Calculated properties

- gas-phase reaction MoF6 + SiH(NH2)3 → MoHF5 + SiF(NH2)3, second reactant: a molecular model of a hydride on nitride; surface modeled: silicon nitride: transition-state theory with Eckart tunneling on ωB97M-V//ωB97X-D3(BJ) (remark: not checked against measurements) log10 of the reaction probability per collision (100 °C, high-pressure limit) -9.7, log10 of the reaction probability per collision (200 °C, high-pressure limit) -8.8, log10 of the reaction probability per collision (300 °C, high-pressure limit) -8.2, log10 of the reaction probability per collision (400 °C, high-pressure limit) -7.8
- bare Ru(0001), reaction HfCp(NMe2)3 → C11H22HfN3* + H* (by C-H scission; HfCp(NMe2)3 = (cyclopentadienyl)tris(dimethylamido)hafnium) at a full inhibitor layer of CF3COOH (bound by CF3COOH → C2O2F3* + ½ H2; 6.3 per nm²), less one molecule per cell,, 1.57 nm² cell, gas at 10 Pa: transition-state theory on r²SCAN+rVV10 (remark: not checked against measurements; with estimated vibrations) log10 of the reaction probability per collision (250 °C) -14.1
- clean TiN(100), reaction [C4H9S]* + MoCl5 → Cl* + [C4H9S]MoCl4 at a full inhibitor layer of butanethiol (bound by BuSH → C4H9S* + ½ H2; 5.6 per nm²), less one molecule per cell,, 1.78 nm² cell, gas at 10 Pa: transition-state theory on r²SCAN+rVV10 (remark: not checked against measurements; from a constrained structure, not a true saddle; the reference layer relaxed to a lower form; the top may be a constrained point on the way into the layer; with estimated vibrations) log10 of the reaction probability per collision (400 °C) -1.7
- the gas-phase silylation TaCl5 + SiH2Cl2 → Ta(SiHCl2)Cl4 + HCl: transition-state theory with Eckart tunneling on ωB97M-V//ωB97X-D3(BJ) (remark: not checked against measurements) log10 of the reaction probability per collision (100 °C, high-pressure limit) -26.7, log10 of the reaction probability per collision (200 °C, high-pressure limit) -22.1, log10 of the reaction probability per collision (300 °C, high-pressure limit) -19.1, log10 of the reaction probability per collision (400 °C, high-pressure limit) -17.0
- the gas-phase addition Ta((CH3)3CN)(N(CH3)2)3 + CH3OH → Ta((CH3)3CNH)(N(CH3)2)3(CH3O): transition-state theory with Eckart tunneling on ωB97M-V//ωB97X-D3(BJ) (remark: not checked against measurements; may be far slower at low pressure) log10 of the reaction probability per collision (100 °C, high-pressure limit) -5.9, log10 of the reaction probability per collision (200 °C, high-pressure limit) -5.8, log10 of the reaction probability per collision (300 °C, high-pressure limit) -5.7, log10 of the reaction probability per collision (400 °C, high-pressure limit) -5.6
- bare molybdenum(110), reaction GaCl3 → Ga* + Cl* + Cl* + Cl* (in which further bonds part too), 1.12 nm² cell, gas at 10 Pa: transition-state theory on r²SCAN+rVV10 (remark: this method missed its lab check on sticking probabilities; a lower, reacted state exists; an upper limit; no saddle was found) log10 of the reaction probability per collision (250 °C) 0.0
- protolytic ligand substitution of MoCl5(g) with CH3CH(CH3)OH(g) that produces Mo(CH3CH(CH3)O)Cl4(g) and releases HCl(g): transition-state theory with Eckart tunneling on ωB97M-V//ωB97X-D3(BJ) (remark: this method missed its lab check on rates) log10 of the reaction probability per collision (100 °C, high-pressure limit) -5.3, log10 of the reaction probability per collision (200 °C, high-pressure limit) -5.5, log10 of the reaction probability per collision (300 °C, high-pressure limit) -5.7, log10 of the reaction probability per collision (400 °C, high-pressure limit) -5.7
- bare tungsten(110), reaction Mo(CO)6 → Mo(CO)5* + CO* at a full inhibitor layer of benzenethiol (bound by PhSH → C6H5* + S* + ½ H2; 2.0 per nm²), less one molecule per cell,, 1.48 nm² cell, gas at 10 Pa: transition-state theory on r²SCAN+rVV10 (remark: not checked against measurements; an upper limit; with estimated vibrations) log10 of the reaction probability per collision (250 °C) 0.0
- gas-phase reaction RuCp2 + Si(OH)3(Si(OH)3) → Ru(Si(OH)3)Cp + Si(OH)3(cyclo[CHCHCHCHCH]), second reactant: a molecular model of an oxygen vacancy, which is an Si-Si bond; surface modeled: silica: transition-state theory with Eckart tunneling on ωB97M-V//ωB97X-D3(BJ) (remark: not checked against measurements; in ωB97M-V at 300 °C it's limited by the products' separation, so only an upper bound; the new group bends back onto the metal, which a surface may not allow) log10 of the reaction probability per collision (100 °C, high-pressure limit) -36.2, log10 of the reaction probability per collision (200 °C, high-pressure limit) -28.1, log10 of the reaction probability per collision (300 °C, high-pressure limit) -22.9, log10 of the reaction probability per collision (400 °C, high-pressure limit) -19.4
- hydroxylated (-111) surface of monoclinic ZrO2, with 4.5 bridging OH groups per nm², reaction O-H* + MoO2Cl2 → O-MoO2Cl* + HCl at a full inhibitor layer of (dimethylamino)trimethylsilane (bound by SiMe3(NMe2) + H* → SiC3H9* + C2H7N; 3.0 per nm²), less one molecule per cell,, 1.33 nm² cell, gas at 10 Pa: transition-state theory on ωB97M-V//r²SCAN+rVV10 (remark: not checked against measurements; from a constrained structure, not a true saddle; the products lie above the transition state; with estimated vibrations) log10 of the reaction probability per collision (400 °C) 0.0
- gas-phase abstraction reaction of Zn(C2H5)2 with OH to give Zn(C2H4)(C2H5) and H2O: transition-state theory with Eckart tunneling on ωB97M-V//ωB97X-D3(BJ) (remark: in ωB97M-V at 300 °C it's limited by collisions, so only an upper bound; overstated, as the saddle lies below the reactants) log10 of the reaction probability per collision (100 °C, high-pressure limit) 0.0, log10 of the reaction probability per collision (200 °C, high-pressure limit) 0.0, log10 of the reaction probability per collision (300 °C, high-pressure limit) 0.0, log10 of the reaction probability per collision (400 °C, high-pressure limit) 0.0
- gas-phase oxidative addition of CH3OH to Ru(C6H6) to form RuH(C6H6)(CH3O): transition-state theory with Eckart tunneling on ωB97M-V//ωB97X-D3(BJ) (ωB97X-V for some structures) (remark: this method missed its lab check on rates; needs a change of spin, so may be far slower; may be far slower at low pressure) log10 of the reaction probability per collision (100 °C, singlet path, high-pressure limit) -6.3, log10 of the reaction probability per collision (200 °C, singlet path, high-pressure limit) -6.2, log10 of the reaction probability per collision (300 °C, singlet path, high-pressure limit) -6.1, log10 of the reaction probability per collision (400 °C, singlet path, high-pressure limit) -6.0
- the gas-phase oxidative addition CuI + HCl → CuHClI: transition-state theory with Eckart tunneling on ωB97M-V//ωB97X-D3(BJ) (remark: this method missed its lab check on rates; needs a change of spin, so may be far slower; may be far slower at low pressure; a path in another spin may be far faster) log10 of the reaction probability per collision (100 °C, triplet path, high-pressure limit) -37.3, log10 of the reaction probability per collision (200 °C, triplet path, high-pressure limit) -29.8, log10 of the reaction probability per collision (300 °C, triplet path, high-pressure limit) -24.9, log10 of the reaction probability per collision (400 °C, triplet path, high-pressure limit) -21.5
- amorphous WO3 slab with a surface OH density of 4.1 per nm², modeling the native oxide on tungsten, reaction O-H* + Hf(NEtMe)4 → O-Hf(NEtMe)3* + HNEtMe (Hf(NEtMe)4 = tetrakis(ethylmethylamido)hafnium), 1.46 nm² cell, gas at 10 Pa: transition-state theory on r²SCAN+rVV10 (remark: this method missed its lab check on sticking probabilities; an upper limit; no saddle was found; one patch of a glass that a learned potential made) log10 of the reaction probability per collision (250 °C) 0.0
- gas-phase protolysis Ir(MeCp)(chd) + HCl → Ir(chd)Cl + MeCpH, MeCpH: 1-methylcyclopentadiene, chd: 1,3-cyclohexadiene: transition-state theory with Eckart tunneling on ωB97M-V//ωB97X-D3(BJ) (remark: this method missed its lab check on rates) log10 of the reaction probability per collision (100 °C, high-pressure limit) -21.1, log10 of the reaction probability per collision (200 °C, high-pressure limit) -17.6, log10 of the reaction probability per collision (300 °C, high-pressure limit) -15.3, log10 of the reaction probability per collision (400 °C, high-pressure limit) -13.6
- gas-phase oxidative addition Pt(CH3)2(cod) + HI → PtH(CH3)2(cod)I, cod: 1,5-cyclooctadiene: transition-state theory with Eckart tunneling on ωB97M-V//ωB97X-D3(BJ) (remark: this method missed its lab check on rates; may be far slower at low pressure) log10 of the reaction probability per collision (100 °C, high-pressure limit) -11.7, log10 of the reaction probability per collision (200 °C, high-pressure limit) -10.2, log10 of the reaction probability per collision (300 °C, high-pressure limit) -9.2, log10 of the reaction probability per collision (400 °C, high-pressure limit) -8.5